DFT results

crystal & case & functional & remark & E$_{seg}$ relative to the most stable site in bulk Mo (negative if bound) [eV] \\
\hline
interstitial C at the asymmetric 40.5° grain boundary (5 -14 3)/(-5 -13 6) (Σ23) in bcc Mo & site ranked 78 of 82 from the most stable by a learned potential, 0.66 solute atoms per nm² & DFT (r2SCAN) & not checked against measurements & -0.16 \\